DFT results

According to r2SCAN, a (010) slab of Ru3GaAl2 in #65 (6.3 Å slab) has a mean nearest-neighbour distance of 2.569 Å, a geometric slab thickness excluding atomic radii of 4.195 Å and a shortest interatomic distance d_min of 2.562 Å.

At the r2SCAN level, a (0001) slab of Bi3Se3O in #176 (12.1 Å slab) shows a mean nearest-neighbour distance of 2.490 Å, a geometric slab thickness excluding atomic radii of 9.166 Å and a shortest interatomic distance d_min of 2.213 Å.

According to PBEsol, a (001) film of Ag4Cu5 (about 12 Å thick ({531} on the underlying cubic axes), with Pt for the outermost Ag) has a mean nearest-neighbour distance of 2.513 Å, a height difference Δz between the highest and lowest atoms of 10.14 Å and a distance from a substituted site to the nearest host atom in the film of 2.437 Å.

According to r2SCAN, a (100) slab of PtSnTe in #29 (6.5 Å slab) has a mean nearest-neighbour distance of 2.580 Å, a geometric slab thickness excluding atomic radii of 4.958 Å and a shortest interatomic distance d_min of 2.524 Å.